Computed values

α-Al2O3 (R-3c, #167), Zn_Al-F_O pair, charge +1, spin 1/2, about C1 symmetry, nucleus: O with 3 Al at 1.88 to 1.89 Å and 1 Zn at 2.17 Å, 2.57 Å from the atom with the most spin by DD-PBE0 on HSE06 geometries => isotropic ¹⁷O hyperfine constant A_iso -10.5 MHz, anisotropic part b of the ¹⁷O hyperfine interaction (A∥ = a_iso + 2b) -8.01 MHz, ¹⁷O CQ 2.90 MHz, spin density integrated over the atom's Voronoi cell 0.043 electrons
monoclinic HfO2 (P21/c, #14), Pd_Hf center, charge -3, spin 1/2, about C1 symmetry, nucleus: O with 4 Hf at 2.08 to 2.32 Å, 4.56 Å from the atom with the most spin by hybrid DFT (HSE06) => isotropic ¹⁷O hyperfine constant A_iso -3.56 MHz, anisotropic part b of the ¹⁷O hyperfine interaction (A∥ = a_iso + 2b) -0.82 MHz, ¹⁷O CQ -0.76 MHz, EFG asymmetry (Vxx − Vyy)/Vzz 0.40, spin density integrated over the atom's Voronoi cell 0.005 electrons, spin-up minus spin-down p occupation in the atom's PAW sphere 0.003 electrons